Simulation summary

We ran r²SCAN on a (130)-oriented surface of ordered PbZr₀.₂Ti₀.₈O₃ [Cmm2] (top layer O, then TiO, from the bulk band edges) and found that its electron affinity is 3.24 eV.
When a (10-110)-oriented surface of Ti₅C₄N [R-3m] (top layer Ti₅C₄N, then Ti₅C₄N) is calculated with r²SCAN, the tensile surface stress averaged over directions is 3.6 N/m.
We ran HSE on the (111) surface of YCu2O4 [C2/c] (ending in Cu over O, from the bulk band edges) and found that its ionization energy is 5.95 eV.
When the point defect Znᵢ in MgZn₂S₃ [Imm2] (growth conditions giving the lowest defect formation energy) is calculated with r2SCAN with HSE06 band edges, the formation energy with Fermi level at valence band top (charge +2) is -1.98 eV, the formation energy with Fermi level at valence band top (charge 0) is 3.81 eV, the formation energy with Fermi level at valence band top (charge -1) is 7.78 eV, the formation energy with Fermi level at valence band top (charge -2) is 12.09 eV and the formation energy with Fermi level at valence band top (charge -3) is 15.82 eV.
We ran DD-RSH-CAM on the point defect Ga_Ge in ordered GeSe₀.₇₅S₀.₂₅ [P-1] (2i position, fractional coordinates 0.24, 0.87, 0.38) and found that its transition level above valence band (+1/0) is 0.45 eV, its transition level below conduction band (+1/0) is 1.00 eV, its transition level above valence band (0/-1) is 0.50 eV and its transition level below conduction band (0/-1) is 0.95 eV.
We ran r2SCAN with HSE06 band edges on interstitial H in ternary skutterudite Ge3Ir2S3 [R-3] and found that its transition level above valence band (+1/-1) is 0.24 eV and its transition level below conduction band (+1/-1) is 1.35 eV.
When a (310)-oriented surface of Mg₂NiIr₅B₂ [P4/mbm] (top layer Ni₂Ir₂B₂, then Mg) is calculated with r²SCAN, the work function is 4.83 eV.
When the point defect Cl_S in KTbS₂ [R-3m] (growth conditions giving the lowest defect formation energy) is calculated with r2SCAN+rVV10 with HSE06 band edges, the formation energy with Fermi level in mid gap is -0.40 eV.
We ran r²SCAN on a (001)-oriented surface of CaMn₂Bi₂ [P2₁/m] (top layer Bi, then Mn, from the bulk band edges) and found that its electron affinity is 4.15 eV.
When a neutral O vacancy in NiRh2O4 [I41md] (site 8b at 0 0.27 0.86, O-rich) is calculated with r2SCAN+U (remark: Another defect let the crystal relax to a form that is 4 meV per atom lower, so the crystal is unstable at 0 K, and these numbers are for the undistorted form), the change of net moment is 0.0 μB.
We ran r2SCAN+rVV10 on a (10-2)-oriented surface of C₁₄H₂₀CuN₄O₁₂Zn [P-1] (top layer a half layer of H₄O₂, then HO) and found that its tensile surface stress averaged over directions is 0.2 N/m.
When the (11-1) surface of BaAgAsS3 [C2/m] (ending in half a plane of S over As, from the bulk band edges) is calculated with HSE, the electron affinity is 4.28 eV.
When the (001) surface of La2Pd3AlSi4 [P-4m2] (ending in Pd over 2 Si and, on the other side, ending in La over Si) is calculated with r²SCAN, the mean surface energy is 1.59 J/m² and the mean tensile surface stress averaged over directions is 2.0 N/m.
When the neutral point defect V_F in fluorite-type CaF₂ (q=0, unpaired electrons: 1) is calculated with HSE (remark: not checked against measurements), the formation energy (against half a free F2 molecule) is 6.85 eV.
When the point defect Dy_Hg in HgIn₄As₄Se [R3m] (growth conditions giving the lowest defect formation energy) is calculated with r2SCAN+rVV10 with HSE06 band edges, the formation energy with Fermi level in mid gap is 0.93 eV.
When a (11-1)-oriented surface of SnMoO₂ [C2/m] (top layer O, then SnMo) is calculated with r2SCAN+rVV10, the surface energy is 0.47 J/m2.
When a (10-1)-oriented surface of Cs₂NaCo(CN)₆ [P2₁/c] (top layer N, then N, C and C, from the bulk band edges) is calculated with r²SCAN, the ionization energy is 7.45 eV.
We ran r2SCAN+rVV10 with HSE06 band edges on the point defect Cl_S in KCuS [Pnma] and found that its transition level above valence band (+1/-1) is 1.85 eV and its transition level below conduction band (+1/-1) is 1.09 eV.
We ran r²SCAN on the (100) surface of RbNaO [P4/nmm] (ending in RbNaO over RbNaO) and found that its outer atoms move out from slab middle (Rb) is 0.05 Å, its outer atoms move out from slab middle (Na) is 0.18 Å and its outer atoms move out from slab middle (O) is -0.25 Å.
When the point defect Ce_Mg in MgGeN₂ [Cm] (2a site (0.25, 0, 0.75), in equilibrium with the host's decomposition products) is calculated with r2SCAN with HSE06 band edges (remark: further charges may be stable), the formation energy with Fermi level at valence band top (charge +2) is -0.34 eV and the formation energy with Fermi level at valence band top (charge +1) is 0.84 eV.
When a (103)-oriented surface of ScZr₂Ru₃ [P4/mmm] (top layer ScZr₂Ru₃, then ScZr₂Ru₃) is calculated with r²SCAN, the surface energy is 2.34 J/m2.
We ran r²SCAN on a (100)-oriented surface of Gd₂Cu₂Cd [P4/mbm] (top layer a half layer of Cd, then Cu) and found that its work function is 3.79 eV.
We ran r²SCAN on a (100)-oriented surface of Sr₂YGaS₅ [Cmc2₁] (top layer Sr₂YGaS₅, then Sr₂YGaS₅) and found that its theoretical gap at face is 1.80 eV.
When the point defect As_Zn in wurtzite ZnO is calculated with DD-RSH-CAM, the transition level above valence band (+3/+1) is 3.11 eV and the transition level below conduction band (+3/+1) is 0.81 eV.
We ran r2SCAN+rVV10 on a (11-2)-oriented surface of Sb₂Se₃ [P2₁/c] (top layer Se, then Se (out of SbSe), a half layer of Se, Sb (out of SbSe) and Sb, from the bulk band edges) and found that its electron affinity is 4.62 eV. Measurements on Sb2Se3 (Pnma) find an electron affinity of 4.15 eV.
When a random solid solution of HgSeTe (11.9% Te) [P3₂21] is calculated with HSE, the theoretical band gap with spin-orbit coupling is 1.30 eV, the theoretical least direct gap is 1.43 eV and the theoretical gap bowing is 0.44 eV.
When the point defect V_Cl in RbZn₂(BO₃)Cl₂ [R32] is calculated with r2SCAN with HSE06 band edges, the zero phonon line (hole capture at charge 0) is 3.99 eV, the relaxation energy (hole capture at charge 0) is 2.07 eV, the mean phonon energy (hole capture at charge 0) is 43 meV, the classical barrier to nonradiative capture (hole capture at charge 0) is 0.45 eV, the emission peak if radiative (hole capture at charge 0) is 1.93 eV and the emission width at 300 K (hole capture at charge 0) is 0.85 eV.
We ran HSE on the (010) surface of C16H26Cu2N4O12 [P-1] (ending in H over O (out of HO), 2 H, HO (out of H2O), 4 H (out of 6 H), C, HO (out of H2O) and H, from the bulk band edges) and found that its ionization energy is 6.65 eV.
We ran HSE on the point defect Hᵢ in LiZn(CO₃)(OH) [Pmn2₁] and found that its transition level above valence band (+1/-1) is 3.83 eV and its transition level below conduction band (+1/-1) is 2.10 eV.
We ran r²SCAN on the dilute point defect Mg_Nb in Nb₄N₅ [I4/m] and found that its heat of solution at saturation is 0.42 eV and its change of volume is -0.6 Å³ per solute atom.
We ran r2SCAN with HSE06 band edges on the point defect Hᵢ in ordered BeSn₀.₅Ge₀.₅As₂ [I-4] (growth conditions giving the lowest defect formation energy) and found that its formation energy with Fermi level at valence band top (charge +1) is 1.35 eV, its formation energy with Fermi level at valence band top (charge 0) is 2.61 eV and its formation energy with Fermi level at valence band top (charge -1) is 3.04 eV.
We ran r²SCAN on a (10-11)-oriented surface of Zr₃Pt₄ [R-3] (top layer a half layer of Zr₂Pt, then Pt) and found that its surface energy is 1.93 J/m2.